DFT results

Calculations on the BN cluster model B(NH<sub>2</sub>)<sub>2</sub>–NHB(NH<sub>2</sub>)<sub>2</sub> undergoing B–N bond cleavage by HF with H<sub>3</sub>O⁺ (aq) (associative reaction path, 1 M etchant as a preformed complex, 3 added explicit waters) with r²SCAN-D4/SMD//B3LYP-D4 (remark: this method missed its lab check) yield a Gibbs energy of the fourth intermediate relative to the separated reactants (adduct, 25 °C) of -79.6 kJ/mol, a Gibbs energy of the fifth transition state relative to the separated reactants (B-N breaks, 25 °C) of -27.5 kJ/mol and a Gibbs energy of the product complex relative to the separated reactants (25 °C) of -137.6 kJ/mol.
Calculations on Si–N bond cleavage by aqueous H<sub>2</sub>F<sub>3</sub>⁻ in the silicon nitride cluster model Si(NH<sub>2</sub>)<sub>2</sub>(OH)-N(SiH<sub>3</sub>)<sub>2</sub> (associative pathway, 3 additional explicit waters, etchant concentration 1 mol/L) with r²SCAN-D4/SMD//B3LYP-D4 (remark: this method missed its lab check) yield a Gibbs energy of the fourth intermediate relative to the separated reactants (adduct, 25 °C) of -19.3 kJ/mol, a Gibbs energy of the fifth intermediate relative to the separated reactants (adduct, 25 °C) of -26.3 kJ/mol, a Gibbs energy of the sixth transition state relative to the separated reactants (Si-N breaks, 25 °C) of -17.0 kJ/mol and a Gibbs energy of the product complex relative to the separated reactants (25 °C) of -110.4 kJ/mol.
Calculations on scission of the Si–N bond in a corner Si(OH)-NH moiety of the Si<sub>4</sub>(NH)<sub>6</sub> cage, a molecular model of silicon nitride with H substituents at the remaining corners, by H<sub>3</sub>PO<sub>4</sub> in an aqueous medium (associative pathway, 3 additional explicit waters, etchant concentration 1 mol/L) with LC-ωPBE-D3(BJ)/SMD//B3LYP-D4 (remark: this method missed its lab check) yield a Gibbs energy of the fourth intermediate relative to the separated reactants (adduct, 25 °C) of -41.7 kJ/mol and a Gibbs energy of the third transition state relative to the separated reactants (Si-N breaks, 25 °C) of -36.9 kJ/mol.